Computed values

- LiNiCl4 (space group No. 2): r2SCAN+U+rVV10 effective mass of electrons in the layer plane 2.5 m0, electron DOS effective mass 9.0 m0, N_C (300 K) 6.8e+20 cm^-3, ΔE to next CB (same spin) 1.60 eV, m_h 2.6 m0, in-plane effective mass of holes 2.2 m0
- C7H12AgNO3S (space group No. 5): r2SCAN+rVV10 effective mass of electrons in the layer plane 1.8 m0, electron DOS effective mass 2.7 m0, N_C (300 K) 1.1e+20 cm^-3, energy difference between the first and second conduction bands 0.28 eV, m_h 3.3 m0, in-plane effective mass of holes 2.2 m0
- SnGe2Se3 (space group P21/m): r2SCAN+rVV10 effective mass of electrons in the layer plane 0.21 m0, electron DOS effective mass 0.33 m0, N_C (300 K) 4.7e+18 cm^-3, energy difference between the first and second conduction bands 0.12 eV, m_h 0.22 m0, in-plane effective mass of holes 0.26 m0
- InCl5 (space group No. 10): r2SCAN+rVV10 effective mass of electrons in the layer plane 0.50 m0, electron DOS effective mass 1.2 m0, N_C (300 K) 3.2e+19 cm^-3, energy difference between the first and second conduction bands 0.70 eV, m_h 12 m0, in-plane effective mass of holes 12 m0
- CaSnCl4 (space group No. 12): r2SCAN+rVV10 effective mass of electrons in the layer plane 0.69 m0, electron DOS effective mass 1.4 m0, N_C (300 K) 4e+19 cm^-3, energy difference between the first and second conduction bands 0.99 eV, m_h 1.3 m0, in-plane effective mass of holes 1.0 m0
- C12H12DyNaO12 (space group No. 20): r2SCAN+rVV10 effective mass of electrons in the layer plane 2.4 m0, electron DOS effective mass 3.1 m0, N_C (300 K) 1.4e+20 cm^-3, energy difference between the first and second conduction bands 0.52 eV, m_h 3.1 m0, in-plane effective mass of holes 2.0 m0
- HAsTeO5 (space group No. 14): r2SCAN+rVV10 effective mass of electrons in the layer plane 0.82 m0, electron DOS effective mass 1.1 m0, N_C (300 K) 3e+19 cm^-3, energy difference between the first and second conduction bands 0.07 eV, m_h 2.6 m0, in-plane effective mass of holes 1.9 m0
- RbUI4 (space group C2/m): r2SCAN+rVV10 effective mass of electrons in the layer plane 1.1 m0, electron DOS effective mass 2.2 m0, N_C (300 K) 8.3e+19 cm^-3, ΔE to next CB (same spin) 0.50 eV, m_h 11 m0, in-plane effective mass of holes 7.1 m0
- AlSb2Te2BrCl4 (space group No. 15): r2SCAN+rVV10 effective mass of electrons in the layer plane 0.15 m0, electron DOS effective mass 0.69 m0, N_C (300 K) 1.4e+19 cm^-3, energy difference between the first and second conduction bands 0.47 eV, m_h 0.85 m0, in-plane effective mass of holes 0.57 m0
- RbTcBr5 (space group No. 15): r2SCAN+rVV10 effective mass of electrons in the layer plane 0.50 m0, electron DOS effective mass 2.5 m0, N_C (300 K) 9.9e+19 cm^-3, ΔE to next CB (same spin) 0.37 eV, m_h 4.8 m0, in-plane effective mass of holes 7.0 m0
- CuBrCl4 (space group C2/c): r2SCAN+rVV10 effective mass of electrons in the layer plane 6.2 m0, electron DOS effective mass 7.3 m0, N_C (300 K) 5e+20 cm^-3, ΔE to next CB (same spin) 0.00 eV, m_h 4.2 m0, in-plane effective mass of holes 3.1 m0
- TlIBr4 (space group No. 15): r2SCAN+rVV10 effective mass of electrons in the layer plane 1.2 m0, electron DOS effective mass 1.1 m0, N_C (300 K) 2.8e+19 cm^-3, energy difference between the first and second conduction bands 0.29 eV, m_h 2.6 m0, in-plane effective mass of holes 1.9 m0